LAK on r²SCAN geometries run on amorphous InGaZnO4 (a-InGaZnO4), Zn atom (bonded to 5 O; 2.34 Å from the defect) at interstitial H (charge -1; as a hydroxyl; nearest metals Zn at 2.3 Å, Ga at 2.5 Å, Zn at 2.8 Å, Ga at 2.9 Å and Ga at 3.2 Å) (remark: such values missed their lab check; a learned potential made the glass; it may ionize in a larger cell; metals trap two of the electrons, and in HSE06 such forms are almost never as stable as charge +1; includes a lasting rearrangement of the glass) finished: ⁶⁷Zn C_Q = -21.8 MHz